According to r²SCAN+rVV10, a single Sb adatom on the Cu(100) surface has a distance to the nearest Cu atom (at its lowest site) of 2.54 Å, a height above the clean surface's outermost atom (at its lowest site) of 1.80 Å, a Bader charge (at its lowest site) of 0.00 e and a magnitude of its Hirshfeld spin moment (at its lowest site) of 0.00 μB. According to HSE06, interstitial B in monoclinic HfO2 (P21/c) (in its lowest form at each charge) (remark: not checked against measurements) has a lowest principal value of the elastic dipole (positive if it expands the crystal) (charge +3, Fermi level at the valence band top) of -2.6 eV, a middle principal value of the elastic dipole (positive if it expands the crystal) (charge +3, Fermi level at the valence band top) of 15.5 eV and a highest principal value of the elastic dipole (positive if it expands the crystal) (charge +3, Fermi level at the valence band top) of 18.8 eV.